- Si(110) covered with hydrogen except at the reacting site, band of the bend of SiH bonded to three Si (4 modes per cell) at the reacting site after the step SiHCl3(g) → SiHCl2* + Cl* (at two bonded surface atoms (bare Ge and bare Ge)), 1.3 nm² per periodic cell: PBEsol (remark: the product may have lower forms) harmonic wavenumber (intensity-weighted mean) 584 cm-1
- clean Rh(111) surface, band of the up-and-down vibration of H bonded to three Rh (mixed with the in-plane vibration of H bonded to three Rh; 3 modes per cell) at the reacting site before the step SiH3* → SiH2* + H* (earlier: SiH4 dissociates at its bond to H), 1.0 nm² per periodic cell: rev-vdW-DF2 (remark: such values missed their lab check in r2SCAN+rVV10; two H had left the Si atom beforehand, which the equation doesn't show) harmonic wavenumber (intensity-weighted mean) 1203 cm-1
- cubic Y2O3 (Ia-3, cubic), Si_Y, charge +2, C1 but nearly C2 symmetry, local vibrational mode: the 2nd highest of 4: r2SCAN (remark: its lab check passed, but had no case like this) harmonic wavenumber 774 cm-1, harmonic wavenumber (³⁰Si in place of ²⁸Si at the defect's Si) 765 cm-1, harmonic wavenumber (¹⁸O in place of ¹⁶O at an O 1.69 Å from the defect's Si) 771 cm-1
- hydroxylated α-cristobalite SiO2(101) (single silanols, 4.9 OH/nm²), band of the rock of CH3 bonded to N (mixed with the antisymmetric N-C stretch of CH3 bonded to N; the 2nd highest in wavenumber of 3 such; 8 modes per cell) at the reacting site before the step O-Mo(NMe2)3* → O-MoH(NMe2)2* + MeN=CH2 (earlier: Mo(NMe2)4 binds at O-H and loses NMe2 as HNMe2), 1.6 nm² per periodic cell: PBEsol (remark: such values missed their lab check in r2SCAN+rVV10) harmonic wavenumber (intensity-weighted mean) 1024 cm-1